DFT results

According to hybrid DFT (HSE06), rhombohedral SnGeO3 (R-3, rhombohedral) has a magnetic moment of 0.00 μB per atom.
According to r²SCAN, from the optical spectrum, trigonal Al5ScN5 (P3m1, trigonal) has a plasma energy of the free electrons of 2.09 eV.